Calculated properties

| Compound | Symmetry | System | Theory | Remark | Result |
|---|---|---|---|---|---|
| HgTl4S2(100) surface | P-1 | 11.6 Å slab | r²SCAN | - | ionisation energy 4.55 eV |
| RhPoAt | C2/m | ultrathin sheet, 2 layers thick | HSE06+D3(BJ) | - | theoretical smallest direct gap 1.237 eV |
| double perovskite Ba2LuTaO6 | - | substitutional W on the Ta site (W_Ta), 1 out of 4 | HSE06 | doubtful: it includes the strain energy of another functional's geometry | substitutional energy 3.91 eV |
| CsBeBr3 | C2/m | neutral Be vacancy (V_Be), simulation box of 40 atoms | HISS | - | theoretical max. energy gap near EF 3.398 eV; theoretical HOMO-LUMO energy gap ΔEHL 2.546 eV |